formula  symmetry  case  functional  remark  result
S_Ge point defect in unsupported puckered 2D GeS  -  -  rev-vdW-DF2  the same atoms are lower as another defect; not checked against measurements  formation energy when neutral (from α-S and diamond-structure Ge) 1.55 eV; formation energy when neutral (Ge-rich) 2.01 eV; formation energy when neutral (S-rich) 1.08 eV
entrance complex for the WOCl₃ + SiCl₄ abstraction channel of the gas-phase WOCl₄ + SiCl₃ reaction  -  S = 1/2  PBE0-D3(BJ)//ωB97X-D3(BJ)  not checked against measurements; strong spin-orbit coupling is left out  enthalpy at 298 K relative to the separated reactants -31.7 kJ/mol
Cu2O  Pn-3m  Sb on Cu's site  r²SCAN with HSE06 band edges  -  highest stable charge 2 e
elementary step RhF₆* + H* → RhF₅* + HF* on Rh(111)  -  -  r²SCAN+rVV10//rev-vdW-DF2  this method puts whole depositions too far uphill; the energy of spin polarization is rev-vdW-DF2's; the slab's lower magnetic state isn't used  reaction energy (each species adsorbed separately) -1.15 eV
IrSi  Pnma, no. 62  random distribution of Ir on the Si sublattice, 12.0 defects per 100 lattice sites, i.e. 24% of the Si sublattice  DFT (PBEsol)  many defects may have changed form on relaxing; a cell changed shape, which a film might not allow  density of states at the Fermi level 0.56 states/(eV atom)
Si₀.₅Ge₀.₅(100)-(2×1) slab whose dimer atoms each carry one H  -  reaction Si-H* + SiMe3(NMe2) → Si-SiMe3* + HNMe2 (ligand exchange on a hydrogen-ended surface), 1.22 nm² simulation cell  ωB97M-V//r²SCAN+rVV10  not checked against measurements; one random arrangement of the alloy  activation barrier (from the adsorbed state) 1.27 eV; transition-state energy (relative to the separated reactants) 0.74 eV; reverse barrier (from the adsorbed products) 0.99 eV; overall barrier (largest rise from any state to a later one, desorption included) 1.27 eV
a-SiO₂ (4.1 OH/nm²)  -  reaction C3H9OSi* + H* → C3H10OSi at a full inhibitor layer of (diethylamino)trimethylsilane (bound by SiMe3(NEt2) + H* → SiC3H9* + C4H11N; 2.8 per nm²), 1.45 nm² periodic slab model  transition-state theory on r²SCAN+rVV10  this method missed its lab check on layers' densities and losses; a lower path may exist; an unconfirmed saddle; one patch of a glass that a learned potential made; the slab has a lower form; with estimated vibrations  Arrhenius activation energy of the forward reaction (250 °C) 1.53 eV; log10 of the prefactor of the forward reaction in s⁻¹ (250 °C) 13.5; log10 of the rate constant of the forward reaction in s⁻¹ (250 °C) -1.3; log10 of the reverse rate constant in s⁻¹ (250 °C) 11.4
the Σ3 (111)[1-10] symmetric tilt grain boundary in fcc Ag  -  -  r2SCAN meta-GGA  this method missed its lab check; sensitive to the k-points  grain boundary energy 0.007 J/m²; excess volume per area 0.01 Å
gaseous InMe3(thf)  -  name: trimethyl(tetrahydrofuran)indium  PBE0-D3(BJ)//ωB97X-D3(BJ)  not checked against measurements; the ion is at best metastable  anion vertical detachment energy (the anion is in loosely held pieces) 1.13 eV
Ta,N-codoped polar orthorhombic Hf₀.₅Zr₀.₅O₂ (Pca2₁) with Ta on 3.12% of cation sites and N on 1.56% of anion sites  -  stress-free, one Zr₁₆Hf₁₅TaO₆₃N SQS, homogeneous ferroelectric reversal, oxygen shifting across the cation planes via the Pbcm phase  r2SCAN meta-GGA  not checked against measurements  switching barrier 158.8 meV per formula unit; energy of the reversed state relative to the start, with the dopants left in place 4.7 meV per formula unit; spontaneous polarization (half the charge switched along c) 68.5 μC/cm²
model native oxide of Mo: a-MoO₃, 4.1 OH nm⁻²  -  reaction O-[C6H11]* + HfCl4 → O-HfCl3* + [C6H11]Cl at a full inhibitor layer of 3-hexyne (bound by hexyne + H* → C6H11*; 2.7 per nm²), 1.46 nm² periodic slab model  rev-vdW-DF2//r²SCAN+rVV10  not checked against measurements; from a constrained structure, not a true saddle; its electronic state is in doubt; one patch of a glass that a learned potential made; other bonds change too  transition-state energy (relative to the separated reactants) 0.02 eV; activation barrier (from the adsorbed state) 0.81 eV
bare CsCl-type ScAl(110) with an atomically flat surface  -  minimal surface repeat unit  LAK + Boltzmann transport  the same calculation in r2SCAN missed its lab check on pure metals; the bare face reconstructs in a wider cell  diffuseness 1 - p of electron scattering (share of drift momentum lost, 0 if specular) 0.028; added resistivity times thickness per surface of a thick film (averaged over current directions) 1.06 μΩ cm nm; added resistivity times thickness per surface of a thick film (current along [001]) 0.17 μΩ cm nm; added resistivity times thickness per surface of a thick film (current along [1-10]) 1.96 μΩ cm nm; diffuseness 1 - p of electron scattering (share of drift momentum lost, 0 if specular) (before relaxation) 0.031; added resistivity times thickness per surface of a thick film (if it were fully diffuse) 38.45 μΩ cm nm
AlN  -  Ni interstitial, under the most favourable growth conditions for the dopant, Δμ_Ni = 0 eV relative to the elemental phase  r²SCAN with HSE06 band edges  a lower state may be missing; not checked against measurements  formation energy with Fermi level at valence band top (charge +1) 2.67 eV; formation energy with Fermi level at valence band top (charge 0) 5.38 eV; formation energy with Fermi level at valence band top (charge -1) 10.93 eV; formation energy with Fermi level in mid gap 5.38 eV
isolated Ga⁰–Te⁰ atom pair  -  most stable electronic state found, plus sign indicates excess positive charge on the Te side  scalar-relativistic r²SCAN  -  dipole moment (0.8 Å apart) -0.05 D; dipole moment (0.9 Å apart) 0.36 D; dipole moment (1 Å apart) 0.85 D; dipole moment (1.1 Å apart) 0.96 D; dipole moment (1.2 Å apart) 0.84 D; dipole moment (1.3 Å apart) 0.63 D
aqueous cleavage of the Si-N bond of Si(OSi(OH)3)(OH)2-NHSiH3 (a cluster model of nitride with silica on it) by acid hydrolysis with H3O⁺  -  associative pathway, 3 additional explicit waters, etchant concentration 1 mol/L  r²SCAN-D4/SMD//B3LYP-D4  this method missed its lab check  Gibbs energy of the reactant complex relative to the separated reactants (25 °C) 17.1 kJ/mol; Gibbs energy of the first transition state relative to the separated reactants (Si-O forms, 25 °C) 34.1 kJ/mol; Gibbs energy of the first intermediate relative to the separated reactants (adduct, 25 °C) 16.7 kJ/mol; Gibbs energy of the second intermediate relative to the separated reactants (adduct, 25 °C) 25.6 kJ/mol; Gibbs energy of the third transition state relative to the separated reactants (Si-N breaks, 25 °C) 33.5 kJ/mol; Gibbs energy of the product complex relative to the separated reactants (25 °C) -41.1 kJ/mol
elementary step SiF₃CH₃* → SiF₂CH₃* + F* over the silicon-terminated (021) facet of C49-phase TiSi₂ (axis convention a < c < b)  -  -  optB88-vdW//rev-vdW-DF2  the same calculation in rev-vdW-DF2 missed its lab check; DFT didn't follow the whole path  activation barrier from the adsorbed reactant 0.66 eV; energy of the transition state relative to the gas-phase reactant 0.30 eV